{"formula": "Zn3In2Se6", "sg": "R3", "case": "Zr substituting for In (site 2 of 2), 1 in 6", "xc": "r2SCAN", "lattice parameter a [angstrom]": 7.022, "c [angstrom]": 20.07, "⟨dNN⟩ (dopant site, 4-fold coordination) [angstrom]": 2.566, "per-atom volume change ΔV/V0 [%]": 0.865}
{"formula": "YSc₂GaN₄", "sg": "Pm, #6", "case": "Ti-for-Sc substitution (site 2 of 2), 1 in 8", "xc": "r2SCAN", "lattice parameter a [angstrom]": 4.785, "b lattice parameter [angstrom]": 3.574, "c [angstrom]": 6.417, "⟨dNN⟩ (dopant site, 4-fold coordination) [angstrom]": 1.978, "per-atom volume change ΔV/V0 [%]": -1.642}
{"formula": "zinc-blende beryllium selenide", "case": "Ir-for-Be substitution, 1 in 27", "xc": "r2SCAN", "lattice parameter a [angstrom]": 5.186, "⟨dNN⟩ (dopant site, 4-fold coordination) [angstrom]": 2.430, "per-atom volume change ΔV/V0 [%]": 1.399}
{"formula": "phenacite-type germanium nitride", "case": "Ag-for-Ge substitution, 5.56% Ag", "xc": "r2SCAN", "lattice parameter a [angstrom]": 8.057, "c [angstrom]": 3.102, "⟨dNN⟩ (dopant site, 4-fold coordination) [angstrom]": 2.052, "per-atom volume change ΔV/V0 [%]": 1.795}
{"formula": "ordered SnGe₀.₅Si₁.₅N₄", "sg": "C2/m, #12", "case": "In-for-Si substitution (6-fold site), 1 in 6", "xc": "r2SCAN", "lattice parameter a [angstrom]": 10.29, "b lattice parameter [angstrom]": 5.949, "c [angstrom]": 5.925, "⟨dNN⟩ (dopant site, 6-fold coordination) [angstrom]": 2.202, "per-atom volume change ΔV/V0 [%]": 3.982}
{"formula": "thortveitite (Sc2Si2O7)", "sg": "C2/m", "case": "Er substituting for Sc, 1 in 8", "xc": "PBEsol", "lattice parameter a [angstrom]": 6.526, "b lattice parameter [angstrom]": 8.520, "c [angstrom]": 4.692, "⟨dNN⟩ (dopant site, 6-fold coordination) [angstrom]": 2.253, "per-atom volume change ΔV/V0 [%]": 1.142}
{"formula": "NiCu₈Al₃", "sg": "C2, #5", "case": "Li-for-Cu substitution (site 5 of 5), 1 in 32", "xc": "r2SCAN", "lattice parameter a [angstrom]": 5.186, "b lattice parameter [angstrom]": 5.181, "c [angstrom]": 10.98, "⟨dNN⟩ (dopant site, 12-fold coordination) [angstrom]": 2.588, "per-atom volume change ΔV/V0 [%]": 0.205}
{"formula": "ZrCu₂In", "case": "(110) thin film, about 9 Å thick", "xc": "PBEsol", "lattice parameter a [angstrom]": 4.485, "b lattice parameter [angstrom]": 6.343, "mean distance to the closest neighbouring atom [angstrom]": 2.704, "out-of-plane distance between the outermost atoms [angstrom]": 7.054}
{"formula": "MgY₂ScC", "sg": "P4/mmm, #123", "xc": "r2SCAN", "lattice parameter a [angstrom]": 5.042, "c [angstrom]": 4.532}
{"formula": "rock-salt scandium monosulfide", "sg": "Fm3̄m, #225", "case": "Na-for-Sc substitution, 1 in 16", "xc": "r2SCAN", "lattice parameter a [angstrom]": 5.226, "⟨dNN⟩ (dopant site, 6-fold coordination) [angstrom]": 2.654, "per-atom volume change ΔV/V0 [%]": 0.963}
{"formula": "ordered GeS₀.₂Se₀.₆Te₀.₂", "sg": "R3m, #160", "xc": "r2SCAN", "lattice parameter a [angstrom]": 3.948, "c [angstrom]": 53.34}
{"formula": "ordered W₀.₅Mo₀.₅S₁.₅Te₀.₅", "sg": "Pm, #6", "xc": "r2SCAN+D3(BJ)", "lattice parameter a [angstrom]": 5.609, "b lattice parameter [angstrom]": 3.257, "c [angstrom]": 13.13}